Calculated properties

Na2AgPaTe4 (space group P2/m, #10); r2SCAN+rVV10; mh* (16° from a) 0.39 m₀; hole effective mass along b 0.85 m₀; hole mass 16° off the ab-plane normal 1.6 m₀
K5OBrCl2 (space group Immm, #71); r2SCAN+rVV10; mean atomic volume 29.8 Å3/atom
RbLuMnSe3 (space group Cmcm, #63); r2SCAN+rVV10; absolute value of eQV_zz/h at the lutetium nucleus 734 MHz; highest pure quadrupole resonance frequency of lutetium 156 MHz; principal component of the electric field gradient at the manganese site -3.12 ×10²¹ V/m²; η of the EFG at Mn 0.01; absolute value of eQV_zz/h at the manganese nucleus 24.9 MHz; highest pure quadrupole resonance frequency of manganese 7.48 MHz
BaFeN3 (space group Pmc2_1, #26); r2SCAN shifted to the HSE06 gap; calculated onset–gap separation (E_onset − E_gap) 0.08 eV; photon energy hν at the 10 per micron onset of direct absorption 1.30 eV; α_dir(589 nm) 30 per μm; ideal solar cell efficiency for a 0.5 μm thick absorber with direct absorption only 30.8 %
TaMn2Ni9 (space group P4/mmm, #123); DFT (r2SCAN); PDOS(EF) of tantalum 5d orbitals per eV per atom of Ta 0.37; PDOS(EF) of manganese 3d orbitals per eV per atom of Mn 0.17; PDOS(EF) of nickel 3d orbitals per eV per atom of Ni 0.49
MgNiGeO4 (space group Imma, #74); hybrid DFT (HSE06); calculated Eg^dir 4.17 eV
CsHoW2O8 (space group P-3m1); r2SCAN shifted to the HSE06 gap; ordinary refractive index at 589 nm 1.72; RI at 589 nm (along c) 1.76
SrBiSb (space group P21/m); r2SCAN+rVV10; ε′(633 nm) -3.1; imaginary relative permittivity (2nk) at 633 nm 20